DFT results

optB88-vdW//rev-vdW-DF2 gives the reaction RhF6* + B* → RhF5* + BF* on Rh(111) precovered with 23.8 B per nm² (1.01 nm² cell) (remark: the same calculation in rev-vdW-DF2 missed its lab check on clean surfaces' barriers; the layer has a lower arrangement that the search missed; the barrier may be too high, as the path starts above the reactants' lowest state; the surface itself rearranges; the layer rearranges into a lower form than its reference; only an estimate, as no saddle converged; further bonds break past the saddle) an energy of the transition state less that on the clean surface, both relative to the gas of -2.44 eV.